Q: What does vdW-DF3-opt1 give for AgInZnSiTe4 (I-4)?
A: The theoretical band-gap energy is 0.00 eV.

Task: estimate the r2SCAN-L result for Y2IrZn (P4/mmm).
Answer: theoretical band-gap energy 0.00 eV